sapphire (Al2O3), V(Al) center, charge +2, spin 3/2, about C1 symmetry, nucleus: Al with 6 O at 1.82 to 2.00 Å, 3.49 Å from the atom with the most spin / r2SCAN on HSE06 geometries (remark: a lower, rearranged state exists; the state is in doubt; the isotropic part lacks core polarization) / ²⁷Al isotropic hyperfine coupling constant -8.01 MHz / ²⁷Al dipolar hyperfine coupling b (A∥ = a_iso + 2b) 0.35 MHz